Simulation summary

Ba1 O3 Rh1 Sr1 (space group C2/m, no. 12), S atom occupying an O lattice site (SO) (site 2 of 3), 1 of 18 replaced / DFT (PBEsol) / substitution energy: 2.22 eV
Ge4 Ir1 Pt3 Sr2 (space group P-4m2, no. 115) / DFT (PBEsol) / density of states within about 0.4 eV of the Fermi level: 0.443 states/eV per atom
beta-HgS (space group F-43m, no. 216), Co atom occupying a Hg lattice site (CoHg), 1 of 16 replaced / DFT (r2SCAN) / net spin moment of the cell: 2.926 μB / largest spin moment on one atom: 2.386 μB
Br2 Co1 O3 Sb2, Pb atom occupying a Sb lattice site (PbSb) in a sheet, Pb doping level: 25% / HISS (remark: not the ground state; doubtful) / ionization potential: 7.32 eV